When the (100) surface of monoclinic Y$_{2}$O$_{2}$(SeO$_{3}$) [P2$_{1}$/c] is calculated with r2SCAN meta-GGA, the surface energy σ is 0.52 J m⁻².
When orthorhombic cadmium pyroantimonate (110) [Imma] is calculated with r2SCAN meta-GGA (remark: may be polar), the surface energy σ is 1.53 J m⁻².
We ran DFT (PBEsol) on η-Zr$_{3}$Zn$_{3}$O (311) and found that its surface energy σ is 1.78 J m⁻².
We ran r2SCAN meta-GGA on trigonal Bi$_{4}$As$_{2}$Se$_{3}$ (0001) [P$\bar{3}$m1] and found that its surface energy σ is 0.09 J m⁻².
When olivine-type magnesium thioaluminate (211) is calculated with r²SCAN+rVV10, the surface energy σ is 0.81 J m⁻².
When trigonal Hf$_{3}$NbMn$_{8}$ (10$\bar{1}$2) [P3m1] is calculated with r2SCAN meta-GGA, the surface energy σ is 2.36 J m⁻².
We ran r²SCAN+D4 on monoclinic Bi$_{2}$OSe$_{2}$ (100) [C2/m] and found that its surface energy σ is 0.21 J m⁻².
When cubic LaMg$_{3}$ (331) [Fm$\bar{3}$m] is calculated with r²SCAN+rVV10, the surface energy σ is 1.09 J m⁻².
We ran r²SCAN+rVV10 on triclinic Ni$_{7}$PtSi$_{8}$ (110) [P$\bar{1}$] (spin polarisation off) and found that its surface energy σ is 2.14 J m⁻².
We ran r²SCAN+rVV10 on monoclinic Li$_{2}$SnS$_{3}$ (13$\bar{3}$) [C2/c] and found that its surface energy σ is 0.51 J m⁻².
When the (10-14) surface of Sr2SbCl [R-3m] is calculated with r2SCAN meta-GGA, the surface energy σ is 0.35 J m⁻².
When rhombohedral zinc germanate (10$\bar{1}$0) is calculated with r2SCAN meta-GGA, the surface energy σ is 1.12 J m⁻².
When rhombohedral BiSb$_{3}$Te$_{6}$ (11$\bar{2}$0) [R3m] is calculated with r²SCAN+rVV10, the surface energy σ is 0.53 J m⁻².
We ran r²SCAN+rVV10 on the (0001) surface of SeF6 [R-3] and found that its surface energy σ is 0.10 J m⁻².
We ran r2SCAN meta-GGA on NiAs-type niobium monosulfide (10$\bar{1}$1) [P6$_{3}$/mmc] and found that its surface energy σ is 0.97 J m⁻².
We ran r2SCAN meta-GGA on triclinic NiGa$_{7}$Si$_{8}$O$_{28}$ (10$\bar{1}$) [P1] (remark: may be polar) and found that its surface energy σ is 0.98 J m⁻².
When the (031) surface of Ta7Nb8C16Bi [P-1] is calculated with r2SCAN meta-GGA, the surface energy σ is 1.34 J m⁻².
When the (111) surface of ZrPd [Cmcm] is calculated with r2SCAN meta-GGA, the surface energy σ is 1.60 J m⁻².
When the (10-11) surface of BaGeTeO6 [P312] is calculated with r2SCAN meta-GGA (remark: may be polar), the surface energy σ is 0.90 J m⁻².
When TiNiSi-type MnCoGe (100) is calculated with r2SCAN meta-GGA, the surface energy σ is 1.56 J m⁻².
When antiferrodistortive strontium titanium oxide (100) is calculated with r2SCAN meta-GGA, the surface energy σ is 1.18 J m⁻².
We ran r2SCAN meta-GGA on the (011) surface of CuAlSeS [I212121] and found that its surface energy σ is 0.55 J m⁻².
We ran r2SCAN meta-GGA on the (30-31) surface of SrPd6As4 [P-6m2] and found that its surface energy σ is 0.76 J m⁻².
We ran r²SCAN+rVV10 on the (310) surface of PrVO4 [I41/amd] and found that its surface energy σ is 0.89 J m⁻².
When tetragonal Zr$_{3}$Se (211) [P4$_{2}$/n] is calculated with r2SCAN meta-GGA, the surface energy σ is 1.46 J m⁻².
We ran r2SCAN meta-GGA on the (210) surface of KSrVO4 [P212121] and found that its surface energy σ is 0.61 J m⁻².
When the (100) surface of ZrSb [P213] is calculated with r2SCAN meta-GGA, the surface energy σ is 1.08 J m⁻².
When hexagonal MoCoP$_{2}$ (10$\bar{1}$4) [P6$_{3}$/mmc] (spin polarisation off) is calculated with DFT (PBEsol), the surface energy σ is 2.00 J m⁻².
When orthorhombic LaPt$_{5}$Ge$_{2}$ (121) [Immm] is calculated with r2SCAN meta-GGA, the surface energy σ is 1.08 J m⁻².
We ran r2SCAN meta-GGA on the (010) surface of TiPdCu2 [Pmmn] and found that its surface energy σ is 1.83 J m⁻².
When orthorhombic CsI$_{7}$ (201) [Cmcm] is calculated with r²SCAN+rVV10 (remark: perhaps lowered by a distortion), the surface energy σ is 0.12 J m⁻².
We ran r²SCAN+rVV10 on tetragonal Ga$_{4}$SnSb$_{2}$S (101) [I$\bar{4}$2m] and found that its surface energy σ is 0.69 J m⁻².